crystal & space group & system & theory & remark & result \\
\hline
amorphous HfO₂ with a surface OH density of 6.7 nm⁻² & - & N atom (bonded to 2 C and Al; accepting an H bond from O) of intact adsorbed Al(NMe2)3, coverage 0.84 × 10¹⁴ cm⁻² & PBEsol ΔSCF on r2SCAN+rVV10 geometries & its lab check passed, but had no case like this; one small patch, and a learned potential made the glass; at best metastable, as a reacted form is lower & N 1s BE (vs. E_vac of the adsorbate-free surface, one-point calibration to experiment) 402.96 eV \\
amorphous In-Ga-Zn oxide (In:Ga:Zn = 2:1:3) & - & O atom (bonded to 1 In, 1 Ga and 2 Zn; to 1 In, 1 Ga and 1 Zn without the defect; 2.69 Å from the defect) at interstitial H (charge -1; as a hydroxyl; nearest metals Ga at 2.3 Å, Zn at 2.6 Å, Ga at 2.6 Å, In at 2.8 Å and In at 2.8 Å) & HSE06 on r2SCAN geometries & such values missed their lab check; a learned potential made the glass; metals trap two of the electrons, and in HSE06 such forms are almost never as stable as charge +1; includes a lasting rearrangement of the glass; the sign means little, as η is near 1 & electric quadrupole coupling constant C_Q of the O-17 nucleus 2.69 MHz \\
third transition state in the aqueous cleavage of the Si-Si bond of SiH(OH)-Si on an edge of a ten-atom cage cut from silicon and capped with H, as on a (100) face (a cluster model of silicon) by NH2O⁻ & - & 3 further explicit waters, etchant at 1 mol/L, associative path; at this point: H transfer & ωB97M-V/SMD//B3LYP-D4 & - & IAO atomic charge at the Si centre 1.22 e; leaving Si atom charge (IAO) -0.16 e \\
CaSi & Cmcm, orthorhombic & antisite mixing between the sublattices, degree of long-range order η = 0.75, 1 for perfect order, 0 for a random alloy & PBEsol & the lattice partly rebuilt itself on relaxing; a cell changed shape, which a film might not allow & electronic density of states at the Fermi energy, N(E_F) 0.38 states/(eV atom); total energy per atom referenced to the perfect lattice 0.197 eV atom⁻¹ \\